Task: estimate the r²SCAN result for a dilute Cu solute in Zr4VN (C2/c).
Answer: Cu solution enthalpy 1.26 eV, solution energy of Cu at the solubility limit 1.85 eV, ΔV per Cu atom -9.8 Å³ and excess of the dissolution enthalpy at saturation over its element-referenced value 0.60 eV

Task: estimate the r²SCAN result for the dilute limit of Cu doping in monoclinic Ti3Sc3N5 (Cm, No. 8).
Answer: Cu solution enthalpy 3.23 eV, solution energy of Cu at the solubility limit 3.30 eV, ΔV per Cu atom -1.1 Å³ and excess of the dissolution enthalpy at saturation over its element-referenced value 0.07 eV

Q: What does r²SCAN give for the dilute limit of Cu doping in δ-tungsten carbide?
A: The Cu solution enthalpy is 4.23 eV, the solution energy of Cu at the solubility limit is 4.23 eV, the ΔV per Cu atom is -0.9 Å³ and the excess of the dissolution enthalpy at saturation over its element-referenced value is 0.00 eV.

Q: What does r²SCAN give for the dilute limit of Cu doping in orthorhombic Zr2BN (Cmcm, No. 63)?
A: The Cu solution enthalpy is 0.69 eV, the solution energy of Cu at the solubility limit is 1.12 eV, the ΔV per Cu atom is 7.9 Å³ and the excess of the dissolution enthalpy at saturation over its element-referenced value is 0.43 eV.

Q: What does r²SCAN give for the dilute limit of Cu doping in hexagonal WHf4C5 (P63/mmc, No. 194)?
A: The Cu solution enthalpy is 2.80 eV, the solution energy of Cu at the solubility limit is 2.80 eV, the ΔV per Cu atom is 10.7 Å³ and the excess of the dissolution enthalpy at saturation over its element-referenced value is 0.00 eV.

Q: What does r²SCAN give for the dilute limit of Cu doping in rhombohedral W2TaTi2C5 (R-3m, No. 166)?
A: The Cu solution enthalpy is -0.12 eV, the solution energy of Cu at the solubility limit is -0.12 eV, the ΔV per Cu atom is -3.1 Å³ and the excess of the dissolution enthalpy at saturation over its element-referenced value is 0.00 eV.

Q: What does r²SCAN give for the dilute limit of Cu doping in rhombohedral WTiC2 (R-3m, No. 166)?
A: The Cu solution enthalpy is 3.31 eV, the solution energy of Cu at the solubility limit is 3.31 eV, the ΔV per Cu atom is 0.6 Å³ and the excess of the dissolution enthalpy at saturation over its element-referenced value is 0.00 eV.

Task: estimate the r²SCAN result for the dilute limit of Cu doping in tetragonal IrCo8 (I4/mmm, No. 139).
Answer: Cu solution enthalpy 0.26 eV, solution energy of Cu at the solubility limit 0.26 eV, ΔV per Cu atom -4.1 Å³ and excess of the dissolution enthalpy at saturation over its element-referenced value 0.00 eV

Q: What does r²SCAN give for the dilute limit of Cu doping in hexagonal Mo3WBC3 (P-6m2, No. 187)?
A: The Cu solution enthalpy is 2.52 eV, the solution energy of Cu at the solubility limit is 2.52 eV, the ΔV per Cu atom is -1.4 Å³ and the excess of the dissolution enthalpy at saturation over its element-referenced value is 0.00 eV.

Task: estimate the r²SCAN result for the dilute limit of Cu doping in orthorhombic Ti3N2 (Cmcm, No. 63).
Answer: Cu solution enthalpy 1.89 eV, solution energy of Cu at the solubility limit 1.91 eV, ΔV per Cu atom -1.2 Å³ and excess of the dissolution enthalpy at saturation over its element-referenced value 0.02 eV

Q: What does r²SCAN give for a dilute Cu solute in NbW4 (I4/m)?
A: The Cu solution enthalpy is 1.87 eV, the solution energy of Cu at the solubility limit is 1.87 eV, the ΔV per Cu atom is -2.5 Å³ and the excess of the dissolution enthalpy at saturation over its element-referenced value is 0.00 eV.

Q: What does r²SCAN give for the dilute limit of Cu doping in cubic Mo7Hf (Im-3m, No. 229)?
A: The Cu solution enthalpy is 1.25 eV, the solution energy of Cu at the solubility limit is 1.32 eV, the ΔV per Cu atom is -2.6 Å³ and the excess of the dissolution enthalpy at saturation over its element-referenced value is 0.07 eV.

Task: estimate the r²SCAN result for a dilute Cu solute in MgTi3C2N2 (R-3m).
Answer: Cu solution enthalpy 2.97 eV, solution energy of Cu at the solubility limit 3.08 eV, ΔV per Cu atom 10.1 Å³ and excess of the dissolution enthalpy at saturation over its element-referenced value 0.11 eV

Task: estimate the r²SCAN result for the dilute limit of Cu doping in hexagonal WTi4C5 (P63/mmc, No. 194).
Answer: Cu solution enthalpy 3.33 eV, solution energy of Cu at the solubility limit 3.33 eV, ΔV per Cu atom 9.1 Å³ and excess of the dissolution enthalpy at saturation over its element-referenced value 0.00 eV

Q: What does r²SCAN give for the dilute limit of Cu doping in trigonal W2Zr3C4 (P-3m1, No. 164)?
A: The Cu solution enthalpy is 2.09 eV, the solution energy of Cu at the solubility limit is 2.09 eV, the ΔV per Cu atom is 1.4 Å³ and the excess of the dissolution enthalpy at saturation over its element-referenced value is 0.00 eV.

Task: estimate the GGA-PBEsol result for the dilute limit of Cu doping in orthorhombic Zr4BN (Imma, No. 74).
Answer: Cu solution enthalpy 1.59 eV, solution energy of Cu at the solubility limit 2.17 eV, ΔV per Cu atom 6.1 Å³ and excess of the dissolution enthalpy at saturation over its element-referenced value 0.57 eV

Task: estimate the r²SCAN result for the dilute limit of Cu doping in orthorhombic FeCo2N3 (Imm2, No. 44).
Answer: Cu solution enthalpy 1.06 eV, solution energy of Cu at the solubility limit 1.06 eV, ΔV per Cu atom 2.5 Å³ and excess of the dissolution enthalpy at saturation over its element-referenced value 0.00 eV

Task: estimate the r²SCAN result for the dilute limit of Cu doping in tetragonal CoLaN2 (P4/nmm, No. 129).
Answer: Cu solution enthalpy 0.77 eV, solution energy of Cu at the solubility limit 0.77 eV, ΔV per Cu atom 0.0 Å³ and excess of the dissolution enthalpy at saturation over its element-referenced value 0.00 eV

Q: What does r²SCAN give for a dilute Cu solute in HfZr2N2 (R-3m)?
A: The Cu solution enthalpy is 1.87 eV, the solution energy of Cu at the solubility limit is 2.32 eV, the ΔV per Cu atom is 11.1 Å³ and the excess of the dissolution enthalpy at saturation over its element-referenced value is 0.45 eV.

Task: estimate the r²SCAN result for the dilute limit of Cu doping in trigonal Re2B3 (P-3m1, No. 164).
Answer: Cu solution enthalpy 2.36 eV, solution energy of Cu at the solubility limit 2.36 eV, ΔV per Cu atom -1.7 Å³ and excess of the dissolution enthalpy at saturation over its element-referenced value 0.00 eV

Task: estimate the r²SCAN result for the dilute limit of Cu doping in hexagonal WTaZr2C4 (P63/mmc, No. 194).
Answer: Cu solution enthalpy 2.47 eV, solution energy of Cu at the solubility limit 2.47 eV, ΔV per Cu atom 9.7 Å³ and excess of the dissolution enthalpy at saturation over its element-referenced value 0.00 eV

Q: What does GGA-PBEsol give for a dilute Cu solute in TaVB2 (Cmcm)?
A: The Cu solution enthalpy is 2.07 eV, the solution energy of Cu at the solubility limit is 2.07 eV, the ΔV per Cu atom is 7.9 Å³ and the excess of the dissolution enthalpy at saturation over its element-referenced value is 0.00 eV.

Q: What does r²SCAN give for the dilute limit of Cu doping in hexagonal Ta2Zr3N4 (P63/mmc, No. 194)?
A: The Cu solution enthalpy is 1.79 eV, the solution energy of Cu at the solubility limit is 1.79 eV, the ΔV per Cu atom is 0.0 Å³ and the excess of the dissolution enthalpy at saturation over its element-referenced value is 0.00 eV.

Q: What does r²SCAN give for the dilute limit of Cu doping in monoclinic TiHf4C4N (C2/m, No. 12)?
A: The Cu solution enthalpy is 2.46 eV, the solution energy of Cu at the solubility limit is 2.46 eV, the ΔV per Cu atom is 8.6 Å³ and the excess of the dissolution enthalpy at saturation over its element-referenced value is 0.00 eV.